Simulation summary

crystal, space group, system, functional, remark, result
free-standing (-101) slab of monoclinic (P21/c) Hf₀.₅Zr₀.₅O₂ with 8 cation layers, -, "cations ordered in alternating Hf and Zr planes, 5 H₂O per surface, in-plane cell area 35 Å²", PBEsol on r²SCAN+rVV10 geometries, the same calculation in r2SCAN+rVV10 missed its lab check, "specific surface energy (mean of both faces, relative to the crystal and free H2O at 0 K) -0.96 J m⁻²; energy of adsorption on the initially bare film, per H₂O (negative when energetically favoured) -1.032 eV"
a free-standing (110) film of 2 cation layers cut from non-polar orthorhombic (Pbcn) ZrO2, -, "indexed on a 5.0 × 5.6 × 5.2 Å cell, bare, held to its symmetry", one-shot HSE06 on r²SCAN+rVV10 orbitals and geometries, not checked against measurements; the Pbcn crystal isn't quite a minimum; keeps its phase only while its symmetry is held, specific surface energy (mean of both faces) 1.31 J m⁻²; total energy relative to the bulk m-phase (P21/c) 908.2 meV per cation
free-standing (011) slab of monoclinic (P21/c) HfO₂ with 5 cation layers, -, no adsorbates, r²SCAN on r²SCAN+rVV10 geometries, not checked against measurements, specific surface energy (mean of both faces) 1.91 J m⁻²; total energy relative to the bulk m-phase (P21/c) 888.3 meV per cation; magnitude of the vacuum-level offset between the two faces 0.59 eV
Al₅W(10-11) slab, P6₃22, outer planes as cut: Al/Al/W/Al at depths of 0.0/0.3/0.6/1.0 Å, RPBE//rev-vdW-DF2, not checked against measurements, specific surface energy (at mid-range chemical potentials) 1.87 J m⁻²
PtSi(100) slab, Pnma, "outer planes as cut: Si/Pt2/Si/Si at depths of 0.0/1.0/2.0/2.8 Å, axes: 5.7 × 3.6 × 6.0 Å", r²SCAN+rVV10//rev-vdW-DF2, not checked against measurements, specific surface energy 1.90 J m⁻²
RuSi(111) slab, Pm-3m, outer planes as cut: Si/Ru/Si/Ru at depths of 0.0/0.8/1.7/2.5 Å, RPBE//rev-vdW-DF2, not checked against measurements, specific surface energy (at mid-range chemical potentials) 1.71 J m⁻²
a free-standing (100) film of 6 cation layers cut from β (C2/m) Ga2O3, -, "indexed on a 12.2 × 3.0 × 5.8 Å cell, 2×1 cell, with 1 × (O added as a peroxide) on each face per 35 Å² cell", PBEsol on r²SCAN+rVV10 geometries, not checked against measurements, "specific surface energy (mean of both faces, relative to the crystal and free O2 at 0 K) 1.05 J m⁻²; energy relative to the bulk β (C2/m) phase and free O2 at 0 K 192.6 meV per cation; energy change on O₂ uptake by the bare film to form peroxide, per oxygen atom added (negative if favored) 1.010 eV; magnitude of the vacuum-level offset between the two faces 0.00 eV"